Calculated properties

At the rev-vdW-DF2//r2SCAN+rVV10 level, trisilylamine adsorbed on bare monoclinic HfO2(001) (coverage 0.95 per nm², reacted: split into Si3NH8 (on Hf and O) and H (on Hf), 1 Si-H bond opened) (remark: not checked against measurements; the surface is metastable, as it has a lower form; other products may be lower) shows a reactive adsorption energy from the gas (negative if exothermic) of -2.20 eV.
At the r2SCAN+rVV10 level, Zr(NMe2)4 adsorbed on hydroxylated β-Ga2O3(010), with 5.8 terminal OH and 5.8 bridging OH per nm² (coverage 0.73 per nm², reacted: ZrC8H26N4 (with H2 from the surface, on O)) (remark: not checked against measurements; other products may be lower) shows a reactive adsorption energy from the gas (negative if exothermic) of -3.39 eV.
According to r2SCAN+rVV10, O3 adsorbed on bare anatase TiO2(001) (coverage 0.78 per nm², reacted: split into O2 (on O and Ti) and O (on O and Ti), 1 O-O bond opened) (remark: the real surface's reconstruction is left out; the surface is metastable, as it has a lower form; other products may be lower) has a reactive adsorption energy from the gas (negative if exothermic) of -2.15 eV.
According to ωB97M-V//r2SCAN+rVV10, O3 on (2×2)-reconstructed GaAs(100) with one H per surface As dimer (coverage 0.78 per nm², reacted: split into O2 (on As and Ga) and O (on As and Ga), 1 O-O bond opened) (remark: not checked against measurements; other products may be lower) has a reactive adsorption energy from the gas (negative if exothermic) of -5.09 eV.
At the ωB97M-V//r2SCAN+rVV10 level, SiH2Cl2 adsorbed on InP(100)-(2×2), ending in P dimers with one H each (coverage 0.72 per nm², reacted: split into SiH2Cl (on P) and Cl (on In), 1 Si-Cl bond opened) (remark: not checked against measurements; other products may be lower) shows a reactive adsorption energy from the gas (negative if exothermic) of -0.68 eV.
At the ωB97M-V//r2SCAN+rVV10 level, ClF3 on pristine hexagonal wurtzite ZnO(10-10) (coverage 0.75 per nm², reacted: split into F2Cl (on O and Zn) and F (on Zn), 1 Cl-F bond opened) (remark: not checked against measurements; other products may be lower) shows a reactive adsorption energy from the gas (negative if exothermic) of -3.08 eV.
At the RPBE-D3//r2SCAN+rVV10 level, HCOOH adsorbed on the hydroxylated bixbyite In2O3 (111) surface (3.4 bridging OH nm⁻²) (coverage 0.56 per nm², reacted: split into CHO2 (on In) and H (on O), 1 O-H bond opened) (remark: not checked against measurements; other products may be lower) shows a reactive adsorption energy from the gas (negative if exothermic) of -1.16 eV.
At the HSE06-D3//r2SCAN+rVV10 level, OH/β-Si3N4(10-10) with 4.5 NH2 and 4.5 NH per nm² (coverage 0.76 per nm², reacted: OH2 (with H from the surface, unbound)) (remark: not checked against measurements; other products may be lower) shows a reactive adsorption energy from the gas (negative if exothermic) of -1.28 eV.
At the r2SCAN+rVV10 level, dicobalt hexacarbonyl tert-butylacetylene adsorbed on bare Ta(110) (coverage 0.81 per nm², reacted: split into Co2C12H9O6 (on Ta) and H (on Ta), 1 C-H bond opened) (remark: this method missed its lab check; other products may be lower) shows a reactive adsorption energy from the gas (negative if exothermic) of -13.29 eV.
According to r2SCAN+rVV10, SiMe3(NMe2) adsorbed on α-cristobalite SiO2(101) with 4.9 OCH3 per nm² (coverage 0.61 per nm², reacted: split into SiC3H9 (on O) and C3H9N (with CH3 from the surface, unbound), 1 Si-N bond opened) (remark: not checked against measurements; other products may be lower) has a reactive adsorption energy from the gas (negative if exothermic) of -1.70 eV.
At the ωB97M-V//r2SCAN+rVV10 level, CF2 adsorbed on silicon (100)-(2×1) terminated with one Br per dimer atom (coverage 0.85 per nm², reacted: its C on 2 Si, inserted into a surface bond, and in the surface 1 Si-Si bond opened) (remark: not checked against measurements; other products may be lower) shows a reactive adsorption energy from the gas (negative if exothermic) of -1.65 eV.
At the r2SCAN+rVV10 level, BCl3 adsorbed on bare Ni(100) (coverage 1.04 per nm², reacted: split into BCl (on Ni) and 2 × Cl (on Ni), 2 B-Cl bonds opened) (remark: this method missed its lab check; other products may be lower) shows a reactive adsorption energy from the gas (negative if exothermic) of -4.49 eV.
According to rev-vdW-DF2//r2SCAN+rVV10, atomic nitrogen adsorbed on the Ge(100)-(2×1) surface with one SH and one H per dimer, all SH groups on the same side of the dimer row (coverage 0.78 per nm², reacted: NH2 (with H2 from the surface, on Ge)) (remark: not checked against measurements; other products may be lower) has a reactive adsorption energy from the gas (negative if exothermic) of -4.95 eV.
At the rev-vdW-DF2//r2SCAN+rVV10 level, MoCl5 adsorbed on the clean GaN(10-10) surface (coverage 1.01 per nm², reacted: split into MoCl3 (on Ga and N) and 2 × Cl (on Ga), 2 Mo-Cl bonds opened) (remark: not checked against measurements; other products may be lower) shows a reactive adsorption energy from the gas (negative if exothermic) of -4.37 eV.
According to HSE06-D3//r2SCAN+rVV10, hexafluorobutadiene adsorbed on bare MgO(100) (coverage 0.71 per nm², reacted: split into C4F5 (on Mg and O) and F (on Mg), 1 C-F bond opened) (remark: not checked against measurements; other products may be lower) has a reactive adsorption energy from the gas (negative if exothermic) of -2.85 eV.
At the rev-vdW-DF2//r2SCAN+rVV10 level, BuSH adsorbed on bare monoclinic ZrO2(-111) (coverage 0.75 per nm², reacted: split into C4H9S (on Zr) and H (on O), 1 S-H bond opened) (remark: not checked against measurements; other products may be lower) shows a reactive adsorption energy from the gas (negative if exothermic) of -1.48 eV.
At the vdW-DF2 level, N2O on clean Cu(100) (coverage 0.99 per nm², reacted: split into N2 (on Cu) and O (on Cu), 1 N-O bond opened) (remark: the same calculation in r2SCAN+rVV10 missed its lab check; other products may be lower) shows a reactive adsorption energy from the gas (negative if exothermic) of -2.66 eV.
According to r2SCAN+rVV10, acetic acid adsorbed on fluorinated rutile GeO2(110), with 5.6 terminal F and 5.6 bridging F per nm² (coverage 0.93 per nm², reacted: split into C2H4OF (with F from the surface, unbound) and O (on Ge), 1 C-O bond opened) (remark: not checked against measurements; depends on the slab's thickness; other products may be lower) has a reactive adsorption energy from the gas (negative if exothermic) of -0.89 eV.
At the ωB97M-V//r2SCAN+rVV10 level, SiMe3Cl adsorbed on hydroxylated α-Al2O3(0001), with 5.1 terminal OH and 5.1 bridging OH per nm² (coverage 0.73 per nm², reacted: split into SiC3H9 (on O) and Cl (on Al), 1 Si-Cl bond opened) (remark: not checked against measurements; other products may be lower) shows a reactive adsorption energy from the gas (negative if exothermic) of -1.57 eV.
According to RPBE-D3//r2SCAN+rVV10, acetic acid adsorbed on amorphous Ta2O5 with 4.7 OH per nm² (coverage 0.79 per nm², reacted: split into C2H3O2 (on Ta) and H (on O), 1 O-H bond opened) (remark: not checked against measurements; one small patch, and a learned potential made the glass; the surface is metastable, as it has a lower form; other products may be lower) has a reactive adsorption energy from the gas (negative if exothermic) of -1.28 eV.
According to rev-vdW-DF2//r2SCAN+rVV10, SiMe3Cl adsorbed on bare 4H-SiC(11-20) (coverage 0.93 per nm², reacted: split into SiC2H6Cl (on C and Si) and CH3 (on Si), 1 Si-C bond opened) (remark: the same calculation in r2SCAN+rVV10 missed its lab check; other products may be lower) has a reactive adsorption energy from the gas (negative if exothermic) of -2.96 eV.
According to rev-vdW-DF2//r2SCAN+rVV10, Hf(NEtMe)4 adsorbed on Si0.5Ge0.5(100), with OH on each dimer's Si and H on its Ge, on alternate sides of the row (coverage 0.41 per nm², reacted: HfC12H33N4 (with H from the surface, on O)) (remark: not checked against measurements; one random arrangement of the alloy; other products may be lower) has a reactive adsorption energy from the gas (negative if exothermic) of -2.12 eV.